Calculations on the reaction GeH3CH3(g) → GeH2CH3* + H* (dissociative adsorption) at the two atoms of one dimer (bare Si and bare Si) on H-terminated Si(001)-(2×1) except at the reaction site (2.36 nm² surface cell) with HSE06-D3(BJ)//r2SCAN+rVV10 (remark: r2SCAN+rVV10 missed its lab check on barriers) yield an activation barrier (from the adsorbed state) of 0.28 eV, a transition-state energy (relative to the separated reactants) of -0.35 eV and a reverse barrier of 2.33 eV.
With rev-vdW-DF2, we obtain for an ordered monolayer of the carboxylic acid C12H24O2 (R-COOH → RCOO* + H*, R = undecyl, H* on a surface anion) on bare monoclinic HfO2(001) (remark: not checked against measurements; a small difference, which magnifies errors; at one density or more, includes a rearrangement of the surface) a reaction energy per added molecule (on going from 2.53 to 3.79 per nm², negative if favourable) of -3.1 eV.